Crystal	Space group	Case	Theory	E_g (HSE06+G0W0+SOC) [eV]	Exchange splitting of the conduction band minimum from G0W0 on top of HSE06 including spin-orbit coupling [eV]	HSE06+G0W0+SOC energy of the lowest empty d level relative to the conduction band minimum [eV]
SnVO₄	Cmmm	start: HSE06	spin-polarised G₀W₀@HSE06 (with r²SCAN+U's spin-orbit coupling added)	2.91	0.57	0.00